Computed values

Task: estimate the r²SCAN ΔSCF on r²SCAN+rVV10 geometries result for a surface Hf atom (bonded to 6 O, and to C of the adsorbate; 1.6 Å below the adsorbate-free surface's top heavy atom) beside intact adsorbed RuCp2 on hydroxylated m-HfO2(-111) slab with 2.3 singly coordinated and 2.3 bridge-bonded OH groups per nm² of surface (coverage 0.76 per nm²) (remark: its lab check passed, but had no case like this; its calibration, in a metal, may not carry over; less sure, as electrons probably drifted into a level that the hole pulls down; less sure for a transition metal in a compound).
Answer: Hf 4f7/2 XPS binding energy referred to the vacuum level of the surface before adsorption and calibrated to a single measured peak 21.54 eV